- BaCd2P2 (P-3m1, No. 164): r²SCAN E_f -0.74 eV per atom
- ordered AlP0.25As0.25Sb0.5 (I-42m, No. 121): GGA-PBEsol E_f -0.26 eV per atom
- Rh2CuAl (P4/mmm): GGA-PBEsol E_f -0.52 eV per atom
- W2VN3 (P-6m2, No. 187): GGA-PBEsol E_f -0.69 eV per atom
- TiInN2 (P4/nmm, No. 129), 2/2 superlattice: r²SCAN E_f -0.78 eV per atom
- Na2LiRh3O6 (C2/m): rSCAN (remark: doubtful: it includes the strain energy of another functional's geometry) E_f -1.40 eV per atom
- ordered Zr0.75Hf0.25 (Pm-3m, No. 221): GGA-PBEsol E_f 0.04 eV per atom
- L12 Pd3Pt: PET-OMAD-S (machine-learned potential) E_f -0.03 eV per atom
- TiPd2 (I4/mmm, No. 139): GGA-PBEsol E_f -0.64 eV per atom
- Sn2CuIn (P-6m2): r²SCAN E_f 0.20 eV per atom
- ordered Ba0.25Sr0.75 (Fm-3m, No. 225): PBE+D3 (remark: doubtful: it includes the strain energy of another functional's geometry) E_f 0.01 eV per atom
- θ-TaN: r²SCAN E_f -1.33 eV per atom; vs expt.: TaN (hexagonal): formation enthalpy = -251 kJ/mol, or -1.3 eV/atom (298 K)
- ZrSiC2 (P63mc): GGA-PBEsol E_f 0.02 eV per atom
- PtRh (R-3m, No. 166): SevenNet-l3i5 (machine-learned potential) E_f -0.02 eV per atom
- AuInSb (P4/nmm, No. 129): r²SCAN E_f -0.10 eV per atom
- cadmium dolomite (Mg0.5Cd0.5CO3): PBE+D3(BJ) (remark: doubtful: it includes the strain energy of another functional's geometry) E_f -1.68 eV per atom
- ZrTaGe2 (P4/mmm, No. 123): PW91 E_f -0.33 eV per atom
- LiRuIn2 (Fm-3m, No. 225): PET-OMAD-S (machine-learned potential) E_f -0.17 eV per atom
- ordered In0.75Ga0.25N (R-3m, No. 166): PET-OMat-S (machine-learned potential) E_f 0.22 eV per atom
- half-Heusler ScNiSb: GGA-PBEsol E_f -0.95 eV per atom
- TaP (P6_3/mmc, No. 194): PET-MAD-S 1.6 (machine-learned potential) E_f -0.96 eV per atom
- β-PbO2: DFT-LDA E_f -1.15 eV per atom; vs expt.: formation enthalpy = -276.6 kJ/mol, or -0.9556 eV/atom (tetragonal, 293 K)
- LaLuV2O8 (I-4m2, No. 119): DFT-LDA E_f -3.29 eV per atom
- β-brass (CuZn) (Pm-3m): PBE+D3(BJ) E_f -0.09 eV per atom; vs expt.: formation enthalpy = -24.1 kJ/mol, or -0.125 eV/atom (ordered)
- LaNi2Si2 (I4/mmm, No. 139): MACE-MPA-0 (machine-learned potential) E_f -0.79 eV per atom
- Ti2YN (P6_3/mmc, No. 194): GGA-PBEsol E_f -0.85 eV per atom
- Pb2NH (R-3m, No. 166): DFT-LDA E_f 0.37 eV per atom
- ordered In0.5Al0.5P0.75As0.25 (P3m1, No. 156): DFT-LDA E_f -0.37 eV per atom
- BaZn (Pm-3m): PBE+D3(BJ) E_f -0.15 eV per atom
- NbIr2Al (P4/mmm, No. 123): DFT-LDA E_f -0.79 eV per atom
- TiNbAl2 (I-4m2, No. 119): r²SCAN E_f -0.38 eV per atom
- HfTi2C3 (I4/mmm, No. 139): r²SCAN E_f -1.02 eV per atom